Computed values

Task: estimate the PBEsol result for Al4PAs2Sb (Pmm2, #25) (+2.4% [100] uniaxial strain).
Answer: length of lattice vector a 4.163 Å, b 8.146 Å, unit-cell parameter c 5.651 Å, crystal density 3.557 g/cc, mean nearest-neighbour distance 2.449 Å and smallest first-neighbour distance of antimony 2.623 Å